Computed values

1L-SnSe in the SnS-type phase, uniaxial strain ε = -2% (zigzag), other in-plane axis fixed, optimized from a polar initial guess by r2SCAN+rVV10 (remark: not checked against measurements) => armchair lattice constant 4.481 Å, zigzag lattice constant 4.092 Å, thickness between the outermost atomic planes 2.97 Å, in-plane polar displacement of the cations along the armchair (AC) direction 0.350 Å, in-plane component of the 2D polarization 313 pC/m, effective charge per metal atom averaged over the polar displacement 5.1 e
1L-SnTe in the SnS-type phase, biaxial strain: -1%, starting geometry for relaxation: polar by r2SCAN+rVV10 (remark: not checked against measurements) => armchair lattice constant 4.559 Å, zigzag lattice constant 4.456 Å, thickness between the outermost atomic planes 3.08 Å, in-plane polar displacement of the cations along the armchair (AC) direction 0.168 Å, in-plane component of the 2D polarization 187 pC/m, effective charge per metal atom averaged over the polar displacement 7.1 e
1L-GeS in the SnS-type phase, biaxial strain: -4%, starting geometry for relaxation: polar by r2SCAN+rVV10 (remark: not checked against measurements) => armchair lattice constant 4.412 Å, zigzag lattice constant 3.393 Å, thickness between the outermost atomic planes 2.66 Å, in-plane polar displacement of the cations along the armchair (AC) direction 0.584 Å, σ_2D along the armchair direction (tensile > 0) -2.06 N/m, normal component of the 2D stress tensor along zigzag (tension-positive convention) -3.73 N/m